formula, space group, theory, result
In2GaSn, Fm-3m, r²SCAN, density of states at the Fermi energy including spin-orbit interaction 0.44 per eV per atom
ZnSnP4O12, C2/c, r²SCAN, energy separation ΔE to the next valence band 0.90 eV
monoclinic La3PSe2, C2/c, r2SCAN+rVV10, plasma frequency 4.12 eV; rms electron group velocity at EF 6.48 ×10⁵ m/s; electrical resistivity times electron MFP 19.6 ×10⁻¹⁶ Ω m²; lowest plasma frequency ωp 3.82 eV; ħω_p (max) 4.31 eV; resistivity × MFP along the best axis 18.1 ×10⁻¹⁶ Ω m²
orthorhombic NpAuBa2S5, Cmc2_1, HSE06, calculated VBM–CBM gap 0.0 eV